Compound, Space group, Case, Method, Remark, Result
"cubic rocksalt (B1) GaN with calcium and germanium substituting 8.33% and 8.33% of the cations, respectively", -, "unstressed, disorder represented by a single Ga40Ca4Ge4N48 quasirandom cell", r²SCAN, not checked against measurements, lattice constant a 4.281 Å
polar Pca2₁ phase of Hf0.5Zr0.5O2 with 6.25 cat.% La and compensating vacancies on 1.56% of O sites, -, "epitaxially strained to the (111) plane of the polar phase at -2% biaxial strain, in its own lowest-energy orientation, single Hf15Zr15La2O63 SQS", r²SCAN+rVV10, -, volume per cation site 33.49 Å³; mean in-plane stress (positive if tensile) -7.5 GPa
"bilayer InSe (parallel, AbbA BccB stacking)", -, "under a normal load of 8 GPa, stacking sequence read from the bottom, uppercase = anion", rev-vdW-DF2, not checked against measurements; sensitive to the choice of valence shells, interlayer spacing between the facing atomic planes 2.347 Å
NiAl(110) with 6.5 Cl per nm² on its terrace, -, "etch step *AlCl + *Cl → AlCl2(g) (the Al is an adatom, and takes Cl from the terrace), 0.92 nm² cell", RPBE//r²SCAN+rVV10, not checked against measurements, "reaction energy (to the adsorbed products, before desorption) -0.31 eV; reaction energy (to the adsorbed product in its lowest form found) -0.48 eV"
Si–Si oxidation by HO2⁻(aq) in silicon modeled as the Si(SiH3)2F-SiH3 cluster, -, "reactants plus 3 explicit H2O, etchant conc. 1 M, multistep oxidative route", DLPNO-CCSD(T)/CBS//B3LYP-D4 plus ωB97M-V/SMD solvation, this method missed its lab check, "Gibbs energy of the reactant complex relative to the separated reactants (25 °C) 27.9 kJ/mol; Gibbs energy of the first intermediate relative to the separated reactants (adduct, 25 °C) 25.7 kJ/mol; Gibbs energy of the second transition state relative to the separated reactants (Si-O forms and Si-O breaks, 25 °C) 30.5 kJ/mol; Gibbs energy of the second intermediate relative to the separated reactants (with the bond whole, 25 °C) 19.7 kJ/mol; Gibbs energy of the third transition state relative to the separated reactants (Si-O forms and Si-O breaks, 25 °C) 23.4 kJ/mol; Gibbs energy of the third intermediate relative to the separated reactants (adduct, 25 °C) -22.5 kJ/mol"
otherwise H-covered Si(001)-2×1, -, "reaction B2H6(g) → BH3* + BH3(g) (dissociative adsorption; one BH3 stays on the Si atom) at the two atoms of one dimer (bare Si and bare Ge), 2.36 nm² cell", r²SCAN+rVV10, not checked against measurements, "adsorption energy before reaction (negative if bound) -0.35 eV; reaction energy (from the separated reactants to the separated products) 0.76 eV; reaction energy (from the separated reactants to the separated products, at the best site found) 0.15 eV"
gas-phase dissociation BMe2(NSi2H6) → BMe2 + NSi2H6, -, -, PBE0-D3(BJ)//ωB97X-D3(BJ), not checked against measurements, bond dissociation energy at 0 K 5.59 eV
α-cristobalite SiO2(101) with 4.9 single silanols per nm², -, "reaction O-BCl2* + NH3 → O-BCl(NH2)* + HCl (co-reactant's ligand exchange; following O-H* + BCl3 → O-BCl2* + HCl; the grafted B is bonded to one O of the surface), 1.63 nm² cell", rev-vdW-DF2//r²SCAN+rVV10, not checked against measurements; other bonds change too, reaction energy (from the separated reactants to the separated products) -0.38 eV
SbCl3 adsorbed on the clean Cu(111) surface, -, "intact molecule, surface coverage 1.14 nm^-2", r²SCAN+rVV10, "this method missed its lab check; at best metastable, as a reacted form is lower in r2SCAN+rVV10", adsorption energy (negative if bound) -1.04 eV
vacuum-separated HfO2 (001) slab containing 6 cation planes and constructed from the non-centrosymmetric orthorhombic structure (space group Pca2_1), -, "polar axis ∥ c, H2O coverage of 1 per 26 Å² cell on each face, face signs from as-cut P", one-shot HSE06 on r²SCAN+rVV10 orbitals and geometries, "not checked against measurements; the film left that phase as it relaxed, and what it became depends on the search; sensitive to the arrangement of H; the k-mesh can miss a band edge", ionisation energy (polarization's positive face) 7.57 eV; ionisation energy (polarization's negative face) 7.57 eV; electron affinity (polarization's positive face) 1.76 eV; electron affinity (polarization's negative face) 1.76 eV; calculated band gap (counting any surface states) 5.80 eV
N on O's site in amorphous InGaZnO4 (cooled at 270 K/ps), -, "at an O site originally bonded to Zn at 1.87 Å, Zn at 1.98 Å, In at 2.08 Å, In at 2.22 Å", HSE, "a learned potential made the glass; not checked against measurements, and a related check on crystals missed; a single hole may be bound too weakly; one site in one model", transition level below conduction band (0/-1) 0.99 eV; transition level above valence band (0/-1) 1.33 eV
bare Ta(110) substrate, -, "ordered monolayer of the carboxylic acid C5H10O2 (R-COOH → RCOO* + ½ H2, R = butyl), 2-molecule cell, 3.72 molecules/nm²", BEEF-vdW on rev-vdW-DF2 geometries, not checked against measurements, work function of the uncoated surface 5.01 eV
surface decomposition of CH3CC* to CH2CC* + H* on the Al termination of RuAl(100), -, -, harmonic transition-state theory on RPBE//rev-vdW-DF2, -, "log10 of the forward rate constant in s⁻¹ (200 °C) -5.4; log10 of the forward rate constant in s⁻¹ (300 °C) -2.4; log10 of the forward rate constant in s⁻¹ (400 °C) -0.3; log10 of the backward rate constant in s⁻¹ (300 °C, per site at unit coverages) 0.9"
the gas-phase reaction Ti(OiPr)4 + HF → TiF(OiPr)3 + iPrOH, -, -, ωB97M(2)//PBE0-D3(BJ), not checked against measurements, reaction enthalpy at 298 K -40.4 kJ/mol
polar o-phase (Pca21) HfO2 containing uncompensated O vacancies at a site concentration of 1.56%, -, "(001) film at -2% biaxial strain, Hf32O63 cell, uniform polarization reversal through the tetragonal structure", HSE06 on r²SCAN+rVV10 geometries, -, calculated band gap (at the transition state) 2.66 eV
titanium aluminide, P4/mmm, H interstitial migration, RPBE on rescaled r²SCAN geometries, "not checked against measurements; run without spin, though r2SCAN would give the crystal moments", migration barrier for diffusion within the (001) plane (without zero-point energy) 0.46 eV; migration barrier for diffusion within the (001) plane (with zero-point energy from r2SCAN) 0.50 eV